First-principles data

[r2SCAN on HSE06 geometries] monoclinic zirconia, C dopant on an O site adjacent to a Hf dopant on a Zr site (C_O–Hf_Zr), charge +1, spin 1/2, on the O site with 3 Zr at a mean 2.09 Å, about C1 symmetry, nucleus: O with 3 Zr at 2.13 to 2.29 Å and 1 Hf at 2.14 Å, 2.68 Å from the atom with the most spin: quadrupole coupling eQVzz/h of ¹⁷O = -0.81 MHz, net spin on the atom (in its Voronoi cell) = 0.014 electrons
[HSE] monoclinic hafnium oxide, Nb dopant on a Hf site adjacent to a Zr dopant on a Hf site (Nb_Hf–Zr_Hf), charge 0, spin 1/2, about C1 symmetry, nucleus: O with 1 Nb at 2.04 Å, 1 Zr at 2.04 Å and 1 Hf at 2.14 Å, 2.04 Å from the atom with the most spin (remark: the sign means little, as η is near 1): quadrupole coupling eQVzz/h of ¹⁷O = -1.39 MHz, field-gradient asymmetry η = 0.95
[r2SCAN on HSE06 geometries] hafnon (hafnium silicate), B dopant on a Si site adjacent to a P dopant on a Si site (B_Si–P_Si), charge +1, spin 1/2, about Cs symmetry, nucleus: O with 1 B at 1.46 Å and 2 Hf at 2.15 to 2.20 Å, 2.5 Å from the atom with the most spin, mean of 2 alike: quadrupole coupling eQVzz/h of ¹⁷O = -3.44 MHz, net spin on the atom (in its Voronoi cell) = 0.070 electrons
[PBEsol on HSE06 geometries] cubic yttrium oxide in Ia-3, Si dopant on an Y site adjacent to the O vacancy (Si_Y–V_O), charge +2, spin 1/2, on the Y site with 6 O at a mean 2.28 Å, about C1 symmetry, nucleus: O with 4 Y at 2.19 to 2.34 Å, 2.19 Å from the atom with the most spin (remark: the sign means little, as η is near 1): quadrupole coupling eQVzz/h of ¹⁷O = -0.71 MHz
[r2SCAN on HSE06 geometries] α-quartz GeO2 in P3121, F on O's site next to Y on Ge's site, charge -1, spin 1/2, about C1 symmetry, nucleus: O with 2 Ge at 1.74 to 1.77 Å, 1.77 Å from the atom with the most spin (remark: this charge is never the stable one): quadrupole coupling eQVzz/h of ¹⁷O = -7.17 MHz, net spin on the atom (in its Voronoi cell) = 0.063 electrons
[r2SCAN on HSE06 geometries] beta-gallium oxide in C2/m, Os dopant on a Ga site (Os_Ga), charge +2, spin 3/2, on the Ga site with 6 O at a mean 2.00 Å, about Cs symmetry, nucleus: O with 2 Ga at 1.90 to 2.06 Å and 1 Os at 1.92 Å, 1.92 Å from the atom with the most spin, mean of 2 alike: quadrupole coupling eQVzz/h of ¹⁷O = 4.59 MHz, net spin on the atom (in its Voronoi cell) = 0.190 electrons
[r2SCAN on HSE06 geometries] alpha-alumina in R-3c, Mo dopant on an Al site (Mo_Al), charge +2, spin 1/2, about C1 symmetry, nucleus: O with 3 Al at 1.89 to 2.06 Å and 1 Mo at 1.90 Å, 1.9 Å from the atom with the most spin: quadrupole coupling eQVzz/h of ¹⁷O = -1.96 MHz, net spin on the atom (in its Voronoi cell) = 0.061 electrons
[r2SCAN on HSE06 geometries] HfZrO4 (HZO) in Pc, N dopant on an O site adjacent to an Y dopant on a Zr site (N_O–Y_Zr), polar orthorhombic phase, Hf and Zr in alternate (001) planes, charge +3, spin 1/2, on the O site with 1 Hf and 2 Zr at a mean 2.11 Å, about C1 symmetry, nucleus: O with 1 N at 1.33 Å, 2 Hf at 2.24 to 2.25 Å and 1 Zr at 2.69 Å, 1.33 Å from the atom with the most spin: quadrupole coupling eQVzz/h of ¹⁷O = -11.5 MHz, net spin on the atom (in its Voronoi cell) = 0.209 electrons
[r2SCAN on HSE06 geometries] 4H-silicon carbide in P6_3mc, Mg dopant on a Si site adjacent to an O dopant on a C site (Mg_Si–O_C), 4H polytype, charge -1, spin 1/2, on the hexagonal site of C and the quasi-cubic site of Si, about Cs symmetry, nucleus: O with 2 Si at 1.75 Å and 1 Mg at 2.05 Å, part of the defect, 2.59 Å from the atom with the most spin: quadrupole coupling eQVzz/h of ¹⁷O = -4.72 MHz, net spin on the atom (in its Voronoi cell) = 0.031 electrons
[DD-PBE0 on HSE06 geometries] ZnO (zinc oxide), S dopant on an O site (S_O), charge +1, spin 1/2, about C1 symmetry, nucleus: O with 4 Zn at 1.94 to 1.99 Å, 3.28 Å from the atom with the most spin (remark: this charge is never the stable one; not fully relaxed; probably depends on the cell's size; sensitive to the k-mesh; the sign means little, as η is near 1): quadrupole coupling eQVzz/h of ¹⁷O = 0.59 MHz
[r2SCAN on HSE06 geometries] MgO in Fm-3m, B on Mg's site next to Ga on Mg's site, charge +1, spin 1/2, about Cs symmetry, nucleus: O with 6 Mg at 2.09 to 2.12 Å, 2.99 Å from the atom with the most spin (remark: this charge is never the stable one): quadrupole coupling eQVzz/h of ¹⁷O = 0.45 MHz, net spin on the atom (in its Voronoi cell) = 0.002 electrons
[r2SCAN on HSE06 geometries] ZrSiO4 (zirconium silicate) in I4_1/amd, N dopant on an O site (N_O), charge +3, spin 1, about C1 symmetry, nucleus: O with 1 Si at 1.63 Å and 2 Zr at 2.12 to 2.27 Å, 2.91 Å from the atom with the most spin (remark: this charge is never the stable one; a lower, rearranged state exists): quadrupole coupling eQVzz/h of ¹⁷O = -2.59 MHz, net spin on the atom (in its Voronoi cell) = 0.011 electrons
[PBEsol on HSE06 geometries] alpha-quartz silica, Hf dopant on a Si site adjacent to a Zr dopant on a Si site (Hf_Si–Zr_Si), charge -1, spin 1/2, about C1 symmetry, nucleus: O with 1 Hf at 1.92 Å and 1 Zr at 1.98 Å, 1.98 Å from the atom with the most spin (remark: a lower, rearranged state exists; the sign means little, as η is near 1): quadrupole coupling eQVzz/h of ¹⁷O = 1.46 MHz
[r2SCAN on HSE06 geometries] tetragonal SrTiO3 in I4/mcm, Tc on Ti's site, charge +2, spin 1/2, about C1 symmetry, nucleus: O with 1 Tc at 1.82 Å, 1 Ti at 2.21 Å and 2 Sr at 2.73 Å, 1.82 Å from the atom with the most spin (remark: some of the distortion may be the host's own): quadrupole coupling eQVzz/h of ¹⁷O = -0.86 MHz, net spin on the atom (in its Voronoi cell) = -0.029 electrons
[PBEsol on HSE06 geometries] A-lanthanum oxide, F dopant on an O site adjacent to the O vacancy (F_O–V_O), charge -3, spin 1, on the O site with 6 La at a mean 2.73 Å and the O site with 4 La at a mean 2.39 Å, about C1 symmetry, nucleus: O with 4 La at 2.36 to 2.45 Å, 5.97 Å from the atom with the most spin (remark: the ground state is unsure; the sign means little, as η is near 1): quadrupole coupling eQVzz/h of ¹⁷O = 0.40 MHz
[r2SCAN on HSE06 geometries] rutile titanium dioxide in P4_2/mnm, Pt dopant on a Ti site (Pt_Ti), charge -1, spin 1/2, about D2h symmetry, nucleus: O with 3 Ti at 1.95 Å, 4.55 Å from the atom with the most spin, mean of 2 alike: quadrupole coupling eQVzz/h of ¹⁷O = 1.17 MHz, net spin on the atom (in its Voronoi cell) = 0.007 electrons
[r2SCAN on HSE06 geometries] bixbyite In2O3 in Ia-3, Ge on In's site next to Mg on In's site, charge +1, spin 1/2, on the In site with 6 O at a mean 2.18 Å and the In site with 6 O at a mean 2.19 Å, about C1 symmetry, nucleus: O with 1 Mg at 2.12 Å and 2 In at 2.29 to 2.32 Å, with the most spin (remark: a lower, rearranged state exists): quadrupole coupling eQVzz/h of ¹⁷O = -11.2 MHz, net spin on the atom (in its Voronoi cell) = 0.673 electrons